trigonal In2Ag3Au3(11-20) slab (space group P3m1), 4.4 Å slab by DFT (PBEsol) => surface energy 0.89 J/m²
tetragonal In2PtSc(100) slab (space group I4/mmm), 4.5 Å slab by DFT (PBEsol) => surface energy 1.06 J/m²